interstitially incorporated Ag in amorphous Al2O3, charge 0, mean over cells' lowest sites by r2SCAN meta-GGA (remark: this method missed its lab check; a learned potential made the glass) -> shortest Ag–X distance (X = any atom) 2.37 Å
interstitially incorporated Ag in amorphous Ta2O5, charge +2, mean over cells' lowest sites by r2SCAN meta-GGA (remark: this method missed its lab check; a learned potential made the glass) -> shortest Ag–X distance (X = any atom) 2.10 Å